When SiHMe3 adsorbed on Si0.5Ge0.5(100)-(2×1), with one Cl on each dimer atom (non-dissociative adsorption, θ = 0.82 nm⁻²) is calculated with r²SCAN+rVV10 (remark: one random arrangement of the alloy), the Q_Bader(adsorbate), net is 0.01 e and the vacuum-level change caused by the adsorbate is 0.15 eV.
When AlH(acac) adsorbed on Ir(111) (acac: acetylacetonate) is calculated with rev-vdW-DF2, the adsorbate net charge from Bader charge analysis is 1.18 e, the Δφ on adsorption at 1.03 nm² per adsorbate is -1.58 eV and the highest-frequency harmonic mode of the adsorbate is 3120 1/cm.